Compound & Symmetry & Theory & Result \\
\hline
RbHSeO$_{4}$ & P2$_{1}$2$_{1}$2$_{1}$ & r2SCAN shifted to the HSE06 gap & long-wavelength refractive index 1.59; high-frequency dielectric constant 2.52; refractive index n (λ = 589 nm) 1.60; Δn (long-wavelength limit) 0.020; birefringence Δn at 589 nm 0.021; Abbe no. 58 \\
Tl$_{2}$Mn$_{2}$AsS$_{6}$ & C2/m & r2SCAN & magnetic moment at the Mn site 3.54 Bohr magnetons \\
YHfCu2 & P4/mmm & r2SCAN & stiffness coefficient c$_{11}$ 151 GPa; stiffness coefficient c$_{12}$ 82.1 GPa; stiffness coefficient c$_{13}$ 65.5 GPa; stiffness coefficient c$_{33}$ 178 GPa; stiffness coefficient c$_{44}$ 34.0 GPa; stiffness coefficient c$_{66}$ 54.1 GPa \\
TlAuVCl$_{6}$ & P1 & r2SCAN+U+rVV10 & electron effective mass m$_{e}$* at 6° from a 4.5 m_e; effective electron mass at 12° to the [011] direction 6.6 m_e \\